Simulation summary

[r2SCAN] 3C-silicon carbide (F-43m), Ta interstitial: distance between Ta and its nearest neighbor C in the +4 charge state = 1.97 Å, distance between Ta and its nearest neighbor C in the +3 charge state = 1.87 Å, distance between Ta and its nearest neighbor C in the +2 charge state = 1.92 Å, distance between Ta and its nearest neighbor C in the 0 charge state = 1.91 Å